* Sr2Pt2Ge in Fdd2, (100) surface, ending in half a plane of Ge over Sr: r2SCAN average surface stress (f$_{xx}$ + f$_{yy}$)/2 (positive in tension) 1.3 N/m
* Co$_2$ErSi$_2$(103) slab in I4/mmm, tetragonal, top layer Co, then Si: r2SCAN average surface stress (f$_{xx}$ + f$_{yy}$)/2 (positive in tension) -0.1 N/m
* Cr$_4$YC$_4$(001) slab in I4/m, tetragonal, top layer Cr4YC4, then Cr4YC4: r2SCAN average surface stress (f$_{xx}$ + f$_{yy}$)/2 (positive in tension) 0.4 N/m
* BaMgAu2Zn2 in P-3m1, (10-10) surface, ending in AuZn over BaMg: r2SCAN average surface stress (f$_{xx}$ + f$_{yy}$)/2 (positive in tension) -0.2 N/m
* Zn2InGaO5 in P63/mmc, (11-20) surface, ending in Zn2InGaO5 over Zn2InGaO5: r2SCAN average surface stress (f$_{xx}$ + f$_{yy}$)/2 (positive in tension) 0.8 N/m
* PbC$_2$O$_4$·2H$_2$O(100) slab in Pnma, orthorhombic, top layer 2 O, then PbH$_2$: r2SCAN+rVV10 average surface stress (f$_{xx}$ + f$_{yy}$)/2 (positive in tension) 0.1 N/m
* NiAs-type BiPt(10$\bar{1}$0) slab in P6$_3$/mmc, hexagonal, top layer Bi, then 2 Pt: r2SCAN average surface stress (f$_{xx}$ + f$_{yy}$)/2 (positive in tension) 1.2 N/m
* wurtzite CdSe(21$\bar{3}$0) slab in P6$_3$mc, hexagonal, top layer CdSe, then CdSe: r2SCAN+rVV10 average surface stress (f$_{xx}$ + f$_{yy}$)/2 (positive in tension) 0.2 N/m
* Ta$_2$C(100) slab in Pnnm, orthorhombic, top layer half a plane of C, then 2 Ta: r2SCAN average surface stress (f$_{xx}$ + f$_{yy}$)/2 (positive in tension) 2.7 N/m
* HfAu3 in Pmmn, (010) surface, ending in half a plane of Au over HfAu: r2SCAN average surface stress (f$_{xx}$ + f$_{yy}$)/2 (positive in tension) 0.8 N/m
* AlGaS$_3$(010) slab in Cc, monoclinic, top layer AlGaS3, then AlGaS3: r2SCAN average surface stress (f$_{xx}$ + f$_{yy}$)/2 (positive in tension) -0.2 N/m
* Fe$_2$Y$_5$Te$_2$(021) slab in Cmcm, orthorhombic, top layer Y, then Y and YTe: r2SCAN+rVV10 average surface stress (f$_{xx}$ + f$_{yy}$)/2 (positive in tension) 0.8 N/m
* TlSe-type InTe(101) slab, top layer Te, then 2 In: r2SCAN+rVV10 average surface stress (f$_{xx}$ + f$_{yy}$)/2 (positive in tension) -0.2 N/m
* Al$_2$Mn$_3$Si$_3$(10$\bar{1}$) slab in P$\bar{1}$, triclinic, top layer MnAl, then Si: r2SCAN average surface stress (f$_{xx}$ + f$_{yy}$)/2 (positive in tension) 0.6 N/m
* Ni$_2$Ba$_2$ClF$_7$(100) slab in P2$_1$/m, monoclinic, top layer 2 F, then 2 F and Ba: r2SCAN+U average surface stress (f$_{xx}$ + f$_{yy}$)/2 (positive in tension) 0.7 N/m
* CuS2 in Pa-3, (100) surface, ending in S over Cu: r2SCAN average surface stress (f$_{xx}$ + f$_{yy}$)/2 (positive in tension) 2.0 N/m